Calculated properties

| Compound | Space group | System | Theory | Result |
|---|---|---|---|---|
| Ba2HgPSb | P2_1/m | - | HSE06 hybrid DFT | a-axis length 8.074 Å; b-axis lattice constant 4.702 Å; unit-cell edge length c 9.919 Å; ρ_calc 5.788 g/cm^3; mean nearest-neighbour distance 2.806 Å; β (conventional cell) 106.9 degrees |
| Nb2Ta9(100) surface | C2/m | 7.7 Å film | DFT (PBEsol) | WF 3.99 eV |
| Ca4IrO6 | R-3c | C substituting for O, 1 in 24 | MACE-MPA-0+D3(BJ) (machine-learned potential) | substitutional energy 5.69 eV |
| Cd6S2SeTe3 | P3m1 | neutral Se antisite on the Te site (site 2 of 3), 36-atom cell | r2SCAN meta-GGA | calculated maximum bandgap in the neighbourhood of the Fermi energy 0.517 eV; calculated ε(lowest unoccupied) − ε(highest occupied) 0.517 eV |
| Ga3RhSc3Si2 | P31m | Mg dopant on a Sc site, 1 in 9 | r2SCAN meta-GGA | substitutional energy 1.49 eV |
| As2GaIn5P4 | Cm | - | MVS | hole effective mass (harmonic mean over directions) 0.232 m₀ |
| AuGaLa6 | C2/m | Ge dopant on a Ga site, 1 in 4 | HSE06 hybrid DFT | substitutional energy -0.48 eV |
| Ni4Ti3 | R-3 | Rh dopant on a Ni site (14-fold site), 1 in 16 | DFT-LDA | electronic DOS in a window of about ±0.4 eV centered on the Fermi energy 0.901 states/eV per atom |